{"compound": "monoclinic CdHgZn₂Se₂S₂", "space_group": "Pm", "method": "revTPSS", "remark": "doubtful: it includes the strain energy of another functional's geometry", "energy of mixing ΔE_mix (reference states: CdHgZn₂S₄ and CdHgZn₂Se₄, both in space group Pm) [meV atom⁻¹]": 6.404}